Calculated properties

When K on the Si site in beta-Si₃N₄ is calculated with DD-RSH-CAM, the K–N nearest-neighbour bond length for charge -1 is 2.43 Å, the magnitude of the K displacement from its lattice site for defect charge -1 is 2.38 Å, the K–N nearest-neighbour bond length for charge -2 is 2.42 Å, the magnitude of the K displacement from its lattice site for defect charge -2 is 2.31 Å, the K–N nearest-neighbour bond length for charge -3 is 2.40 Å and the magnitude of the K displacement from its lattice site for defect charge -3 is 2.31 Å.